First-principles data

At the r2SCAN+rVV10 level, SnPuCsTe3 (P2_1/m) shows a mean Bader basin volume (Cs) of 39.9 Å³, a mean Bader basin volume (Pu) of 23.2 Å³, a mean Bader basin volume (Sn) of 28.0 Å³ and a mean Bader basin volume (Te) of 48.8 Å³.